Calculated properties

When the interface between V(110) and Y2SiO5(−111) (X2 oxyorthosilicate type) is calculated with r2SCAN+rVV10 (remark: this method failed a lab check: a work of adhesion's change between two substrates), the work of separation is 1.78 J/m², the work of adhesion (at most twice the metal's surface energy) is 1.78 J/m² and the contact angle is 113 degrees.
We ran r2SCAN+rVV10 on a film of HoTl(111) on TiSi2(001) (Fddd) and found that its work of separation is 2.41 J/m², its shortest distance across is 2.64 Å and its contact potential is -0.543 eV.
When a film of SiC2N4(100) on Ge(100), coincidence cell 2 is calculated with r2SCAN+rVV10, the work of separation is 0.641 J/m², the shortest distance across is 1.89 Å and the interface dipole is 0.468 eV.
We ran r2SCAN+rVV10 on a film of CaF2(110) on CeO2(110), coincidence cell 2 and found that its work of separation is 2.01 J/m², its shortest distance across is 2.38 Å and its interface dipole is 0.155 eV.
We ran r2SCAN+rVV10 on a film of Ti3Se4(10-10) on BeSe(110) (remark: this method failed a lab check: work of separation) and found that its work of separation is 0.994 J/m².
When a film of trigonal Si3N4(10-10) on CdTe(110) is calculated with r2SCAN+rVV10, the work of separation is 0.801 J/m², the shortest distance across is 2.18 Å and the interface dipole is -0.198 eV.
We ran r2SCAN+rVV10 on Fm-3m RbF(100) on Fddd Sc2Se3(001), fit 2 and found that its work of separation is 0.676 J/m², its shortest distance across is 1.98 Å and its interface dipole is -2.53 eV.
When a film of Ir(111) on ZrB12(111) is calculated with r2SCAN+rVV10, the work of separation is 5.53 J/m², the shortest distance across is 2.18 Å and the contact potential is -0.453 eV.
When P41212 SiO2(001) on P63mc GaN(10-10) is calculated with r2SCAN+rVV10, the work of separation is 0.611 J/m², the shortest distance across is 1.76 Å and the interface dipole is 0.504 eV.
We ran r2SCAN+rVV10 on R-3c LaAlO3(10-14) on R-3m SrCN2(01-12) and found that its work of separation is 1.38 J/m², its shortest distance across is 2.34 Å and its interface dipole is 1.02 eV.
When a film of RuO2(110) on InAs(110), coincidence cell 2 is calculated with r2SCAN+rVV10 (remark: this method failed a lab check: work of separation), the work of separation is 1.15 J/m².
When a film of ScAl3N4(010) [wurtzite (11-20)] on cubic CdS(110) is calculated with r2SCAN+rVV10, the work of separation is 0.988 J/m², the shortest distance across is 2.23 Å and the interface dipole is -0.995 eV.
When Im-3m Ta(110) on Pnma Ni2Si(100), fit 2 is calculated with r2SCAN+rVV10, the work of separation is 4.53 J/m², the shortest distance across is 2.36 Å and the contact potential is 0.107 eV.
We ran r2SCAN+rVV10 on a film of RbF(100) on LiF(100) and found that its work of separation is 0.439 J/m², its shortest distance across is 2.02 Å and its interface dipole is -1.23 eV.
When a film of hexagonal Co(10-10) on NiSb(10-10) is calculated with r2SCAN+rVV10, the work of separation is 2.72 J/m², the shortest distance across is 2.52 Å and the contact potential is 0.0858 eV.
When a film of monoclinic ZrO2(110) on LuNbO4(010) is calculated with r2SCAN+rVV10, the work of separation is 1.38 J/m², the shortest distance across is 2.13 Å and the interface dipole is -0.805 eV.